Simulation summary

When an F atom (bonded to Si of the surface; F-surface Si 1.63 Å) of reacted F2 (split into 2 × F (on Si)) on Si0.5Ge0.5(100)-(2×1):Cl with one Cl per dimer atom (coverage 0.82 × 10¹⁴ cm⁻²) is calculated with r2SCAN ΔSCF on r2SCAN+rVV10 geometries (remark: not checked against measurements; one random arrangement of the alloy; other products may be lower), the BE(F 1s) − BE(F 1s, F bonded to F in F2 gas) is -5.21 eV, the F 1s core-level shift in the initial-state approximation (referenced to F bonded to F in gas-phase F2) is -1.51 eV and the final-state term of the F 1s CLS (ref. F bound to F in gas-phase F2) is -3.70 eV.